DFT results

Calculations on RbVF₃ (#221) with r²SCAN+rVV10 yield a density ρ of 4.47 g/cm³, an energy relative to competing phases of -28 meV/atom and a cohesive energy (E_coh) of 4.82 eV/atom.
Calculations on K₂Sr(SeO₄)₂ (#166) with DFT (r2SCAN) yield a density ρ of 3.82 g/cm³, an energy relative to competing phases of -15 meV/atom and a cohesive energy (E_coh) of 4.11 eV/atom.
Calculations on SrSnS₂ (#14) with r²SCAN+rVV10 yield a density ρ of 4.32 g/cm³, an energy relative to competing phases of -7 meV/atom and a cohesive energy (E_coh) of 4.40 eV/atom.
Calculations on FeRe₂O₈ (#12) with r²SCAN+U yield a density ρ of 4.48 g/cm³ and an energy relative to competing phases of 13 meV/atom.
Calculations on Rb₂PtF₆ (#164) with DFT (r2SCAN) yield a density ρ of 5.45 g/cm³ and a cohesive energy (E_coh) of 3.77 eV/atom.
Calculations on MgMnO₂(OH)₂ (#15) with DFT (PBE) yield a density ρ of 3.30 g/cm³, an energy relative to competing phases of -15 meV/atom and a cohesive energy (E_coh) of 4.55 eV/atom.
When Fe(CN)2 (amorphous) is measured, the density is 1.6 g/cm³. With r²SCAN+rVV10, we obtain for Fe(CN)₂ (#136) a density ρ of 3.10 g/cm³, an energy relative to competing phases of 462 meV/atom and a cohesive energy (E_coh) of 5.60 eV/atom.
With r²SCAN+rVV10, we obtain for Cs₂RbCdI₅ (#140) a density ρ of 4.41 g/cm³, an energy relative to competing phases of 19 meV/atom and a cohesive energy (E_coh) of 2.64 eV/atom.
With DFT (PBE), we obtain for Rb₂HfSe₃ (#63) (spin-unpolarized) a density ρ of 4.56 g/cm³ and a cohesive energy (E_coh) of 3.99 eV/atom.
In experiments on Cd2Nb2O7 (Fd-3m), the density is 6.2 g/cm³ (cubic). With DFT (r2SCAN), we obtain for pyrochlore Cd₂Nb₂O₇ a density ρ of 6.19 g/cm³, an energy relative to competing phases of 13 meV/atom and a cohesive energy (E_coh) of 5.52 eV/atom.
Measurements on NiIn2S4 (spinel, Fd-3m) find a density of 4.71 g/cm³ (298 K). Calculations on NiIn2S4 (P-3m1) with r²SCAN+rVV10 yield a density ρ of 4.44 g/cm³, an energy relative to competing phases of 59 meV/atom and a cohesive energy (E_coh) of 3.85 eV/atom.
Calculations on SbAsO₄ (#11) with DFT (r2SCAN) yield a density ρ of 4.72 g/cm³ and an energy relative to competing phases of 21 meV/atom.